Computed values

WS₂ 6-layer with stacking sequence AbA/BcB/CaC/BcB/AbA/BcB, sites lettered from the bottom, anions in capitals | r2SCAN+rVV10 (remark: not checked against measurements) | avg. ESP at layer 2 atoms minus avg. ESP at layer 1 atoms (bottom-up numbering): -46.4 mV | interlayer electron transfer from layer 1 up to layer 2: 1.64 ×10¹² cm⁻² | avg. ESP at layer 3 atoms minus avg. ESP at layer 2 atoms (bottom-up numbering): -54.2 mV | interlayer electron transfer from layer 2 up to layer 3: 1.71 ×10¹² cm⁻² | avg. ESP at layer 4 atoms minus avg. ESP at layer 3 atoms (bottom-up numbering): 54.7 mV | interlayer electron transfer from layer 3 up to layer 4: -1.71 ×10¹² cm⁻²
5-layer stack of MoSe₂ in AbA BcB CaC AbA CaC stacking, sites lettered from the bottom, anions in capitals | LDA (remark: not checked against measurements) | avg. ESP at layer 2 atoms minus avg. ESP at layer 1 atoms (bottom-up numbering): -53.7 mV | avg. ESP at layer 3 atoms minus avg. ESP at layer 2 atoms (bottom-up numbering): -68.8 mV | avg. ESP at layer 4 atoms minus avg. ESP at layer 3 atoms (bottom-up numbering): -64.4 mV | avg. ESP at layer 5 atoms minus avg. ESP at layer 4 atoms (bottom-up numbering): 49.7 mV